Calculated properties

* the gas-phase reaction Zr(tBu)4 → ZrH(tBu)3 + Me2C=CH2: PBE0-D3(BJ) (remark: not checked against measurements) ΔH^‡(298 K), single step 144.4 kJ mol⁻¹, one-step activation entropy at 298 K and 1 bar -5 J/(mol K)
* clean m-ZrO₂(1̄11), surface Zr atom (bonded to 6 O, and to O of the adsorbate; 0.8 Å below the adsorbate-free surface's top heavy atom; one of 2 alike) beside intact adsorbed acetic acid, coverage 0.75 per nm²: PBEsol ΔSCF on r²SCAN+rVV10 geometries (remark: its lab check passed, but had no case like this; at best metastable, as a reacted form is lower; less sure for a transition metal in a compound) Zr 3d5/2 core-level shift with respect to the substrate line -0.09 eV